{"formula": "monoclinic Ag1 I4 Ir1", "sg": "C2/m", "xc": "r2SCAN+rVV10", "me* along b [m_0]": 0.40, "conduction-band effective mass at 8° from the a axis [m_0]": 2.6, "effective electron mass at 8° to the ab-plane normal [m_0]": 11}
{"formula": "monoclinic I6 In1 Rb5", "sg": "C2/m", "xc": "r2SCAN+rVV10", "conduction-band effective mass at 3° from the a axis [m_0]": 0.81, "me* along b [m_0]": 0.86, "effective electron mass at 3° to the ab-plane normal [m_0]": 2.4}